Computed values

When a freestanding ZrO₂ membrane with (001) faces and 6 cation layers, derived from the antipolar orthorhombic Pbca polymorph (indexed on a 10.1 × 5.3 × 5.1 Å cell, at +1.5% biaxial strain, bare) is calculated with r2SCAN+rVV10 (remark: not checked against measurements), the spacing between cation layers 1 and 2 (counted from the surface, mean of both faces) is 2.533 Å, the spacing between cation layers 2 and 3 (counted from the surface, mean of both faces) is 2.538 Å and the spacing between cation layers 3 and 4 (counted from the surface, mean of both faces) is 2.549 Å.